Calculated properties

Task: estimate the optB88-vdW on rev-vdW-DF2 geometries result for an ordered monolayer of the sulfonic acid C10H5F17O3S (R-SO3H → RSO3* + ½ H2, R = 1H,1H,2H,2H-perfluorodecyl) on bare (111)-oriented aluminum surface (remark: not checked against measurements; a thicker slab binds a little more weakly; a small difference, which magnifies errors).
Answer: grafting energy per additional molecule between grafting densities of 2.42 and 2.90 nm⁻² (negative = favourable) -3.6 eV and grafting energy per additional molecule between grafting densities of 2.90 and 3.63 nm⁻² (negative = favourable) -4.2 eV

Q: What does optB88-vdW on rev-vdW-DF2 geometries give for an ordered monolayer of the alkyne C8H6 (R-C≡CH → RCC* + ½ H2, R = phenyl) on bare (0001)-oriented cobalt surface (remark: not checked against measurements; a small difference, which magnifies errors)?
A: The grafting energy per additional molecule between grafting densities of 3.17 and 3.81 nm⁻² (negative = favourable) is -2.3 eV and the grafting energy per additional molecule between grafting densities of 3.81 and 4.76 nm⁻² (negative = favourable) is -2.3 eV.

Q: What does r²SCAN+rVV10 on rev-vdW-DF2 geometries give for an ordered monolayer of the amine C4H11N (R-NH2 → RNH2*, R = butyl) on bare β-Ga2O3(010) (remark: not checked against measurements; the uncoated surface has a lower, rebuilt form; a small difference, which magnifies errors; at one density or more, includes a rearrangement of the surface)?
A: The grafting energy per additional molecule between grafting densities of 1.46 and 2.91 nm⁻² (negative = favourable) is -1.9 eV and the grafting energy per additional molecule between grafting densities of 2.91 and 4.37 nm⁻² (negative = favourable) is -1.7 eV.

Task: estimate the r²SCAN+rVV10 on rev-vdW-DF2 geometries result for an ordered monolayer of the carboxylic acid C12H22O2 (R-COOH → RCOO* + H*, R = undec-10-enyl, H* on a surface anion) on uncoated rutile-phase SnO2(110) (remark: not checked against measurements; sensitive to the slab's thickness; a small difference, which magnifies errors).
Answer: grafting energy per additional molecule between grafting densities of 2.33 and 3.11 nm⁻² (negative = favourable) -2.5 eV